First-principles data

[r2SCAN] CeNi [Cmcm, No. 63], +0.5% uniaxial strain along [010]: longest distance from Ce to its first shell of neighbours = 3.129 Å
[r2SCAN] K2AuCuTe2 [C2/m]: electron effective mass = 0.35 m_e